Simulation summary

## AlEt3 adsorbed on dried amorphous SiO2, with strained, exposed Si and 1.4 free OH per nm², coverage 0.69 × 10¹⁴ cm⁻², molecular state
r2SCAN+rVV10 results
remark: one small patch, and a learned potential made the glass; the surface is metastable, as it has a lower form; at best metastable, as a reacted form is lower in r2SCAN+rVV10
shortest bond from adsorbate Al to surface O: 2.05 Å
largest change in Al-C bond length on adsorption: 0.022 Å

## AlMe2(OiPr) adsorbed on hydroxylated α-Al2O3(0001), with 15.3 bridging OH per nm², coverage 0.73 × 10¹⁴ cm⁻², molecular state
r2SCAN+rVV10 results
shortest bond from adsorbate Al to surface O: 1.91 Å
shortest hydrogen bond (O-H···O, from the surface's H to the acceptor): 1.65 Å
largest change in Al-O bond length on adsorption: 0.086 Å
largest change in Al-C bond length on adsorption: 0.033 Å